ωB97M-V//ωB97X-D3(BJ) gives the unimolecular gas-phase decomposition of Co(SiH3)(CO)2 to Co(CO)2 + SiH3 (remark: not checked against measurements; the double hybrid and the other functionals disagree; a ground state's spin is unsure) a bond dissociation energy D_0 of 1.98 eV.
DFT-HSE06 gives the Sn_Mo-V_S defect pair in a free-standing 2H-MoS2 monolayer (remark: may be a broken-symmetry spin state; such sites, shapes and spins missed their lab check) a M_tot (spin only, q = +1) of 1 Bohr magnetons.
PBE0-D3(BJ) on r2SCAN+rVV10 geometries predicts that the reaction C=C + H2O → C(OH)-CH of one molecule with one C=C bond in a-C:H with a hydrogen content of 36 at.% (simulation cell C96H54) (at one 1.34 Å bond picked for a low transition state, with the attacked C bonded to 3 C, and the double bond's other C to 1 H and 2 C at angles of 116° and 128° to the bond) (remark: barely checked against measurements; the glass is a bond-switching model; probably about 0.2 eV too low, to judge by coupled cluster on molecules) has a transition-state energy relative to the gas-phase molecule and pristine glass of 1.69 eV and an E_TS − E(lowest state of the molecule beside the bond) of 2.00 eV.
PBEsol ΔSCF on r2SCAN+rVV10 geometries gives a C atom (in C16H41N4Nb; bonded to 3 H and C; one of 9 alike) of reacted Nb(NtBu)(NEt2)3 (turned into C16H41N4Nb (with H2 from the slab, on O)) on (101) surface of α-cristobalite SiO2 with a single-silanol density of 4.9 nm⁻² (adsorbate coverage of 0.61 per nm²) (remark: not checked against measurements; other products may be lower) a core-level C 1s binding-energy shift (relative to C bonded to 3 H and C in gaseous Nb(NtBu)(NEt2)3, 1.53 Å from its heavy neighbour) of 0.46 eV.
LAK on r2SCAN geometries gives SnO2 (P42/mnm) with W on 3.12% of the Sn sites (8.6×10²⁰ cm⁻³) (periodic array of neutral dopants, at the undoped r2SCAN lattice, no spin-orbit coupling) (remark: not checked against measurements) a total moment μ_tot per dopant of 1.04 Bohr magnetons, an on-site magnetic moment of tungsten of 0.83 Bohr magnetons and a magnetic moment μ_NN on the neighbors of W of -0.05 Bohr magnetons.
r2SCAN+rVV10 gives Hf0.5Zr0.5O2 in the monoclinic P21/c phase (film constrained in plane to the (001) net of the polar phase, biaxially strained by +3%, own lowest-energy orientation, alloy modeled by one Hf16Zr16O64 SQS) a monoclinic angle β of 99.6 deg, a V/N_cation of 35.25 Å3 and an average biaxial film stress σ_f (compressive negative) of 4.0 GPa.
ωB97M-V/SMD//B3LYP-D4 predicts that neutral aqueous hydrolysis of the Si-O bond in the HSQ model cluster SiH(OSiH3)2-OSiH3 (+3 explicit H2O, pure H2O, associative) (remark: this method missed its lab check) has an electronic energy ΔE of the prereaction complex referenced to the free reactants of -26.0 kJ/mol, a ΔE‡_el (separated reactants → TS1, Si-O bond formation) of -1.4 kJ/mol, an electronic energy of the first intermediate (adduct) relative to the separated reactants of -7.2 kJ/mol, an electronic energy of TS2 (H transfer) relative to the separated reactants of 27.8 kJ/mol, an E_elec rel. to isolated reactants (2nd intermediate, adduct) of 19.4 kJ/mol and a ΔE‡_elec (separated reactants → TS3, Si–O bond rupture with H transfer) of 22.0 kJ/mol.
optB88-vdW//rev-vdW-DF2 gives COOH* → CO* + OH* on Ru(10-15) (remark: not checked against measurements) a reaction energy for separately adsorbed reactants and products of -1.16 eV.